Computed values

When chi-Co3W (ε_biax = +1.2% in the (0001) plane) is calculated with HSE06 (remark: doubtful), the energy relative to the unstrained cell is 6.236 meV/atom and the mean in-plane stress, positive in tension is 6.408 GPa. We ran mBEEF on Pt10NiPd [P2/m] (remark: doubtful: it includes the strain energy of another functional's geometry) and found that its formation energy is 0.0 eV per atom. We ran HSE06 on SrMgSn2O6 [R3] and found that its density is 5.816 g/cm³, its mean distance to the nearest neighbour is 2.092 Å, its lattice constant a is 5.471 Å, its lattice constant c is 14.72 Å and its mean distance from the Sr site to its 6 nearest neighbours is 2.519 Å. When CBr2Se4 [Pna21] (at 1.5 GPa) is calculated with rVV10 (remark: without LO-TO splitting), the highest zone-center phonon is 837 cm⁻¹. When GdAuOS [Cmme] is calculated with SevenNet-0 (machine-learned potential), the lowest optical phonon at the zone centre (negative if imaginary) is 28.69 cm⁻¹. When As2Ga2S3Te3 [R3m, No. 160] is calculated with LAK, the calculated band gap is 0.0 eV. When C5H5F3GaN [P21/c] is calculated with rVV10, the density is 2.167 g/cm³, the mean distance to the nearest neighbour is 1.297 Å, the lattice constant a is 4.915 Å, the lattice constant b is 15.53 Å, the lattice constant c is 8.812 Å and the β of the conventional cell is 110.3 °. We ran MACE-MPA-0 (machine-learned potential) on Sc5AsS4 [Immm, No. 71] and found that its shear modulus (Hill average) is 62.64 GPa, its Young's modulus (Hill average) is 155.2 GPa, its Poisson's ratio (Hill average) is 0.238, its longitudinal speed of sound in a polycrystal is 6.841 km/s, its transverse speed of sound in a polycrystal is 4.009 km/s and its elastic Debye temperature is 502.8 K. When IrFe3Si4 [R3, No. 146] is calculated with HSE06, the density of states within about 0.2 eV of the Fermi level is 0.171 states/eV per atom, the spin polarisation near the Fermi level is 33.57 % and the largest spin moment on one atom is 2.068 μB. We ran r2SCAN on Sc2CoIn [P4/mmm] (remark: without LO-TO splitting) and found that its highest zone-center phonon is 264 cm⁻¹. We ran MACE-MPA-0 (machine-learned potential) on Zn6NAsBi2 [Fm-3m, No. 225] and found that its volume is 19 Å³ per atom. When Cd3Au2Sc2 [R-3m, No. 166] (ε_biax = -2.4% in the (0001) plane) is calculated with r2SCAN, the lattice constant a is 4.697 Å, the lattice constant c is 22.03 Å, the density is 9.720 g/cm³, the mean distance to the nearest neighbour is 2.782 Å, the shortest distance from Cd to its first shell of neighbours is 2.789 Å and the longest distance from Cd to its first shell of neighbours is 3.195 Å. When Zn2Mg2S3Te [R3m, No. 160] is calculated with SevenNet-l3i5 (machine-learned potential), the lowest optical phonon at the zone centre (negative if imaginary) is 30.73 cm⁻¹. We ran SG4 on HgAgLa2 [Fm-3m, No. 225] and found that its Poisson's ratio (Hill average) is 0.387, its longitudinal speed of sound in a polycrystal is 2.922 km/s, its transverse speed of sound in a polycrystal is 1.254 km/s and its elastic Debye temperature is 139.9 K. When Pt3Ti2 [Cmcm, No. 63] is calculated with BEEF-vdW, the density of states within about 0.2 eV of the Fermi level is 0.658 states/eV per atom. When MnIrO4 [P21] is calculated with r²SCAN+D3(BJ) (remark: doubtful), the magnetic moment is 0.3 μB per atom. We ran LDA on high-pressure clinoenstatite (MgSiO3) [C2/c] (+2% biaxial strain in the (100) plane) (remark: doubtful) and found that its hole mass (harmonic mean over directions) is 2.960 m_e. When Sn3Mg4GeAs8 [P1, No. 1] (ε_[001] = -1%, uniaxial) is calculated with r2SCAN, the hole mass (harmonic mean over directions) is 0.258 m_e, the energy relative to the unstrained cell is 0.594 meV/atom and the uniaxial stress, positive in tension is -0.681 GPa. We ran HISS on Ni2Ru3Mo [Amm2, No. 38] and found that its calculated band gap is 0.0 eV. When ZnCdCa2Se4 [Pmm2, No. 25] is calculated with HSE06, the median energy of the optical transitions is 6.198 eV. When GaIn3Ag4Ba2 [P-4m2, No. 115] (ε_[110] = -1%, uniaxial) is calculated with MACE-MPA-0 (machine-learned potential), the volume is 27 Å³ per atom. When AgRu2Co [P4/mmm, No. 123] is calculated with PET-OMat-S (machine-learned potential), the volume is 14 Å³ per atom. When chalcopyrite InCuTe2 is calculated with PBEsol, the shear modulus (Hill average) is 20.72 GPa, the Young's modulus (Hill average) is 54.72 GPa, the elastic constant C11 is 68.25 GPa, the elastic constant C12 is 42.67 GPa, the elastic constant C13 is 41.90 GPa and the elastic constant C33 is 67.40 GPa. In experiments on it, the Young's modulus is 64 GPa (chalcopyrite, ultrasound). When Al2SSe2 [I41md] is calculated with M06, the calculated smallest direct gap is 4.214 eV.